[r²SCAN] YGaF6 (space group Fm-3m), +2% biaxial strain in the (001) plane, other dimensions held (remark: without LO-TO splitting): highest Γ-point phonon frequency = 616 1/cm
[HSE06] CuIn4Ni (space group P4/mmm): cell volume per atom = 20.3 A^3/atom
[r²SCAN] In4As2NP (space group Cm): highest Gamma-point phonon wavenumber of the calculated cell = 457.4 1/cm, energy relative to the composition-weighted average of In4N3P and In4As3P in their Cm forms = 91.35 meV atom⁻¹
[SevenNet-0 (machine-learned potential)] InGa2B2As5 (space group R3m), at 1.5 GPa: lowest zone-center optical phonon frequency (negative if imaginary) = 28.32 1/cm
[PET-OMAD-S (machine-learned potential)] hcp Al (space group P63/mmc): lowest zone-center optical phonon frequency (negative if imaginary) = 145.4 1/cm
[PBEsol+DMFT] 3R-MoS2 (space group R3m): maximum long-time d-shell magnetic moment in the paramagnetic phase = 0.006 μB, largest instantaneous d-shell moment m_inst = 1.727 μB
[PBEsol] AsAu (space group P21/m): density of electronic states g(E) within roughly 0.2 eV on either side of the Fermi level = 0.430 states/eV per atom, average Fermi velocity = 10.07 10⁵ m/s, Voigt–Reuss–Hill shear modulus = 27.26 GPa, aggregate Young's modulus Y (VRH) = 76.09 GPa, VRH Poisson's ratio = 0.396, isotropic aggregate V_P = 3.603 km s⁻¹
[sX-LDA] AsInO4 (space group C2221): theoretical VBM–CBM gap = 4.10 eV
[PET-OMat-S (machine-learned potential)] BGaIn2P3Sb (space group Amm2): cell volume per atom = 22.9 A^3/atom
[optB88-vdW] NbTaWZn (space group I4/mmm) (remark: doubtful: it includes the strain energy of another functional's geometry): energy relative to the composition-weighted average of Nb2WZn and Ta2WZn in their P4/mmm forms = 0.663 meV atom⁻¹
[PBEsol] K2Li2Te4Zr (space group C222): hole eff. mass (directional harmonic avg.) = 0.582 m_e, Voigt–Reuss–Hill shear modulus = 6.45 GPa, aggregate Young's modulus Y (VRH) = 16.84 GPa, highest Gamma-point phonon wavenumber of the calculated cell = 379.7 1/cm, VRH Poisson's ratio = 0.306, isotropic aggregate V_P = 2.440 km s⁻¹
[PET-OMAD-S (machine-learned potential)] Bi2S2Se (space group Immm): bulk elastic modulus = 41 GPa
[r²SCAN] CaO6Ru2 (space group P-31m) (remark: without LO-TO splitting): highest Γ-point phonon frequency = 650 1/cm
[Stillinger-Weber (force field)] CdHg4Se5 (space group I-4): C44 = 25.10 GPa, VRH Poisson's ratio = 0.322, isotropic aggregate V_P = 3.211 km s⁻¹, polycrystalline transverse sound velocity = 1.644 km s⁻¹, Debye temperature derived from elastic moduli = 180.4 K
[vdW-DF3-opt1] AlIrLiTa (space group F-43m), at 4 GPa: cell volume per atom = 14.1 A^3/atom
[HSEsol] epsilon-NTa (space group P-62m): lowest zone-center optical phonon frequency (negative if imaginary) = 156.5 1/cm
[MACE-MPA-0+D3(BJ) (machine-learned potential)] BaLa2S4 (space group Fd-3m): Voigt–Reuss–Hill shear modulus = 3.18 GPa, aggregate Young's modulus Y (VRH) = 9.32 GPa, C11 = 44.31 GPa, C12 = 43.22 GPa, C44 = 8.18 GPa, highest Gamma-point phonon wavenumber of the calculated cell = 273.3 1/cm
[r²SCAN] wurtzite BeO, +1% biaxial strain in the (10-10) plane (remark: without LO-TO splitting): highest Γ-point phonon frequency = 881 1/cm; vs experimental value: unstrained BeO (bromellite, P63mc): highest zone-centre phonon 1097 cm⁻¹ (Raman)
[r²SCAN] Au2InSn7 (space group P1) (remark: doubtful): energy relative to the composition-weighted average of AuSn4 and AuIn4 in their Ccce forms = -3.855 meV atom⁻¹
[BLYP+D3(BJ)] Ba2MgS2I2 (space group I4/mmm): C13 = 17.67 GPa, C33 = 61.52 GPa, C44 = 13.27 GPa, VRH Poisson's ratio = 0.267, isotropic aggregate V_P = 3.732 km s⁻¹, polycrystalline transverse sound velocity = 2.103 km s⁻¹
[r²SCAN] BeCu2S4Si (space group I-42m), +1% biaxial strain in the (100) plane: static dielectric constant ε_0 = 8.6
[LDA] HfSbZn (space group P4/nmm): theoretical VBM–CBM gap = 0.00 eV
[PET-OMAD-S+D3(BJ) (machine-learned potential)] CdCsI6Y (space group P312) (remark: doubtful: it relaxed to a cell whose proportions differ from the given one's by over 8%): C44 = 4.22 GPa, VRH Poisson's ratio = 0.398, isotropic aggregate V_P = 2.022 km s⁻¹, polycrystalline transverse sound velocity = 0.832 km s⁻¹, Debye temperature derived from elastic moduli = 80.07 K
[rVV10] SnO (space group Pmn21), +2.25% shear strain between [100] and [010]: theoretical E_g (direct) = 2.009 eV; vs experimental value: unstrained SnO (P4/nmm): smallest direct gap 2.27 eV